First-principles data

| Formula | Space group | Method | Result |
|---|---|---|---|
| Ti-Au compound TiAu | No. 123 | r2SCAN | T$_{CW}$ 260 K; maximum spin-wave velocity 14 km s⁻¹; slowest magnon speed 11 km s⁻¹ |
| chromium gallium carbide | No. 194 | r2SCAN | T$_{CW}$ -236 K |